hydroxyl-terminated monoclinic HfO₂(1̄11) with 2.3 terminal and 2.3 bridged OH per nm², band of the Mo-O stretch of O bonded to Mo (the higher in wavenumber of 2 such; one mode per cell) at the reacting site after the step O-H* + MoOCl4 → O-MoOCl3* + HCl, cell area 1.3 nm² by r²SCAN+rVV10 (remark: other bonds also changed, which the equation doesn't show; the product may have lower forms) -> mean length of the bonds involved in the stretch 1.676 angstrom, longitudinal interatomic force constant (Cartesian IFC) of the bond 49.2 eV/Å²
α-cristobalite SiO2(101) with 4.9 single silanols per nm², band of the O-H stretch of weakly hydrogen-bonded OH bonded to Si (2 modes per cell) at the reacting site before the step O-HfCl3* + N2H4 → O-HfCl2(NHNH2)* + HCl (earlier: HfCl4 binds at O-H and loses Cl as HCl), 1.6 nm² cell by GGA-PBEsol -> mean length of the bonds involved in the stretch 0.978 angstrom
β-Si₃N₄(0001) with surface densities of 6.0 nm⁻² for NH₂ and 6.0 nm⁻² for NH, band of the Mo-N stretch of N bonded to Mo and Si (mixed with the Si-N stretch of N bonded to Mo and Si; twist of NH2 bonded to two Si; one mode per cell) at the reacting site after the step N-H* + MoF6 → N-MoF5* + HF, cell area 1.5 nm² by rev-vdW-DF2 (remark: other bonds also changed, which the equation doesn't show; the product may have lower forms) -> mean length of the bonds involved in the stretch 1.784 angstrom
H-saturated Si(100)-2×1 (two H per dimer, one on each Si), band of the symmetric C-H stretch of CH2 bonded to C and N (3 modes per cell) at the reacting site after the step Si-H* + Hf(NEt2)4 → Si-Hf(NEt2)3* + HNEt2, cell area 1.2 nm² by r²SCAN+rVV10 (remark: the product may have lower forms) -> mean length of the bonds involved in the stretch 1.104 angstrom, longitudinal interatomic force constant (Cartesian IFC) of the bond 26.7 eV/Å²